First-principles data

At the DFT-LDA level, C18H14O2Se2 (space group P-1) (remark: doubtful) shows an electron effective mass m* of 1.29 m_e.